[rVV10] MgCd2Zn4S7 (Cm), As substituting for S (site 6 of 7), 1 in 14 (remark: doubtful: it includes the strain energy of another functional's geometry): substitution energy = 2.7 eV
[PBEsol] Sc3NiGa2Al3 (P31m), Cu substituting for Ga, 1 in 6: substitution energy = 0.8 eV
[GAM] ThSiSe (I4/mmm), Sb substituting for Si, 1 in 10 (remark: doubtful: it includes the strain energy of another functional's geometry): substitution energy = -0.6 eV
[MS0] Mg3Cd3Se2Te4 (P3m1), V substituting for Cd (site 1 of 3), 1 in 9 (remark: doubtful: it includes the strain energy of another functional's geometry): substitution energy = 0.3 eV
[HSE06] D022 NbPd3, Cd_Pd (site 1 of 2), 1 in 27: substitution energy = 0.9 eV
[WC] Ga2SSeTe (Cc), Br_Se, 1 in 6 (remark: doubtful: it includes the strain energy of another functional's geometry): substitution energy = 0.8 eV
[r²SCAN] ordered In0.8Ga0.2P0.6Sb0.4 (F222), Sn_Sb, 1 in 6: substitution energy = 0.9 eV
[r²SCAN] Rb2LaBiSe4 (P2/m), Zn substituting for Bi, 1 in 4: substitution energy = 1.4 eV